Crystal; Case; Functional; Remark; Quadrupole coupling C_Q of ¹⁷O [MHz]; Field-gradient asymmetry η
amorphous InGaZnO4; "O atom (bonded to 2 In, 1 Ga and 1 Zn; 3.44 Å from the defect) at interstitial H (charge +1; as a hydroxyl; nearest metals Zn at 2.4 Å, Ga at 2.5 Å, In at 2.8 Å, In at 2.9 Å and Zn at 2.9 Å)"; r²SCAN; "such values missed their lab check; a learned potential made the glass; includes a lasting rearrangement of the glass"; 1.76; 0.85